HSE06 gives ThP2S6 (P4_2/m, tetragonal) (remark: doubtful: it includes the strain energy of another functional's geometry) a ΔHf of -0.97 eV per atom.
PET-OMAD-S (machine-learned potential) predicts that Ta4MoVC6 (C2/m, monoclinic) has a ΔHf of -0.51 eV per atom.
PBEsol gives Ti5Pt5Ge2Si3 (Imm2) a ΔHf of -0.95 eV per atom.
PBEsol predicts that La6Co2N (C2/m) has a ΔHf of -0.32 eV per atom.
LDA predicts that ScMnFe4 (F-43m, cubic) has a ΔHf of -0.07 eV per atom.
rMS-RPBEl predicts that Co6HfGe4 (P-6m2, hexagonal) (remark: doubtful: it includes the strain energy of another functional's geometry) has a ΔHf of -0.33 eV per atom.
r2SCAN gives RhCu (I4_1/amd, tetragonal) a ΔHf of 0.06 eV per atom.
LDA gives WMo2CrN4 (P-6m2, hexagonal) (remark: doubtful: it includes the strain energy of another functional's geometry) a ΔHf of -1.02 eV per atom.
r2SCAN+rVV10 gives Ni3AuSb8 (R-3, rhombohedral) a ΔHf of -0.15 eV per atom.
PBEsol predicts that Ti3Ru3Ir2PtSn3 (Imm2) has a ΔHf of -0.58 eV per atom.
PBEsol predicts that Na2CdSiS4 (I-42m, tetragonal) has a ΔHf of -0.92 eV per atom.
SevenNet-l3i5 (machine-learned potential) gives L21 YAu2In a ΔHf of -0.71 eV per atom.